Calculated properties

r2SCAN run on silicon (Si), (H_{i} + C_{i}) complex, charge -1, C1 symmetry, local vibrational mode: the highest of 6, mainly a stretch of C-H finished: harmonic wavenumber = 2926 cm-1, harmonic wavenumber (64-site cell, one k-point) = 2917 cm-1, harmonic wavenumber (D in place of the defect's H) = 2145 cm-1, harmonic wavenumber (¹³C in place of ¹²C at the defect's C) = 2918 cm-1
r²SCAN ΔSCF on r²SCAN+rVV10 geometries run on bare a-InGaZnO4, N atom (bonded to 2 C and Hf, and to Ga of the surface) of intact adsorbed HfCp(NMe2)3, adsorbate coverage of 0.86 per nm² (remark: not checked against measurements; one small patch, and a learned potential made the glass) finished: core-level N 1s binding-energy shift (relative to N bonded to 2 C and Hf in gaseous HfCp(NMe2)3) = 1.19 eV, initial-state part of the N 1s shift (relative to N bonded to 2 C and Hf in gaseous HfCp(NMe2)3) = 2.30 eV, final-state (screening) part of the N 1s shift (relative to N bonded to 2 C and Hf in gaseous HfCp(NMe2)3) = -1.11 eV
ωB97M-V//r²SCAN+rVV10 run on MoO2Cl2 on clean AlN(10-10), coverage 1.08 per nm², reacted: split into MoO2Cl (on Al and N) and Cl (on Al), 1 Mo-Cl bond opened (remark: not checked against measurements; other products may be lower) finished: reactive adsorption energy from the gas (negative if exothermic) = -4.84 eV
PBEsol + non-self-consistent spin-orbit coupling on rescaled r²SCAN geometries run on tungsten disilicide (WSi2) (I4/mmm) (remark: not checked against measurements) finished: bulk ballistic conductance per area at 300 K (along [100]) = 0.131 ×10¹⁵ S/m²
ωB97M-V/C-PCM//B3LYP-D4 run on Ti–N bond-breaking reaction of TiF3-NH2 (a cluster representing an oxidized titanium nitride surface) with F⁻ in water, 3 additional explicit waters, etchant concentration 1 mol/L, via initial coordination of the entering group to the metal (remark: this method missed its lab check; the metal has fewer neighbors than in many solids, so may react far more easily than its film; the metal may hold too few waters; ωB97M-V's barriers on metals are below measured ones) finished: Gibbs energy barrier at 25 °C (largest rise from the reactants or any minimum reached first) = 38.5 kJ/mol, log10 of the Eyring rate per bond in s⁻¹ (25 °C, 1 mol/L of etchant) = 6.1
DLPNO-CCSD(T)/CBS//B3LYP-D4 plus ωB97M-V/SMD solvation run on W-O bond breaking by HF(aq) in WO3 modeled as a WO2(OH)-OWO2OH cluster, 3 additional explicit waters, etchant concentration 1 mol/L, via initial coordination of the entering group to the metal (remark: this method missed its lab check; in ωB97M-V/SMD it lies below a neighboring minimum, so is no barrier from that side; includes the metal's uptake of water; the metal may hold too few waters; forms with a further bridge, which can be much lower, were left out) finished: Gibbs energy of the first transition state relative to the separated reactants (W-F forms, 25 °C) = -4.7 kJ/mol
r2SCAN run on Cu interstitial in a-As2Se3, charge: 0, configurational average over supercells (remark: a learned potential made the glass; charge or spin leaves the guest in some cells) finished: Bader charge of Cu (at the transition state of migration) = 0.45 e, net spin moment (at the transition state of migration) = 1 μB, distance from Cu to its nearest atom (at the transition state of migration) = 2.33 Å, strain energy of the glass (at the transition state of migration) = 1.14 eV
r²SCAN+rVV10 on rev-vdW-DF2 geometries run on (0001) face of α-quartz (SiO2) carrying 9.7 geminal silanol groups per square nanometre, ordered monolayer of the aminosilane C12H29NSi (O-H* + R-SiMe2(NMe2) → O-SiMe2R* + HNMe2, R = octyl), 3.25 molecules/nm², 2 per cell (remark: not checked against measurements) finished: reaction energy per molecule (from the uncoated surface and the gas, negative if favourable) = -0.78 eV
scalar-relativistic Hartree-Fock run on technetium–lutetium neutral-atom pair in isolation, zero of energy at infinitely separated atoms, lowest electronic state obtained (remark: not checked against measurements) finished: interaction energy (0.35 Å apart) = 10213.7 eV, interaction energy (0.4 Å apart) = 6989.4 eV, interaction energy (0.45 Å apart) = 4893.7 eV, interaction energy (0.5 Å apart) = 3433.0 eV, interaction energy (0.6 Å apart) = 1792.7 eV, interaction energy (0.7 Å apart) = 1013.8 eV
ωB97X-D3(BJ) run on the gas-phase ligand exchange TaI5 + Al(CH3)3 → Ta(CH3)I4 + Al(CH3)2I finished: reaction entropy at 298 K and 1 bar = 20.8 J/(mol K), zero-point contribution to the reaction enthalpy = 2.9 kJ/mol
r²SCAN-D4//PBE0-D3(BJ) run on gas-phase reaction Ga(NHtBu)3 → Ga(NHtBu)2 + NHtBu (remark: not checked against measurements) finished: bond dissociation enthalpy at 298 K = 311.3 kJ/mol
transition-state theory on rev-vdW-DF2//r²SCAN+rVV10 run on clean Pt(111) surface, MoCl5 adsorbed on a full inhibitor layer of (dimethylamino)trimethylsilane (bound by SiMe3(NMe2) → SiC5H14N* + ½ H2; 1.8 per nm²), 10 Pa gas pressure, 1.67 nm² cell (remark: not checked against measurements; its electronic state is in doubt; the inhibitors move aside, over an unknown barrier; with estimated vibrations) finished: log10 of the equilibrium fractional coverage by the intact molecule, ignoring reactions (400 °C) = -3.7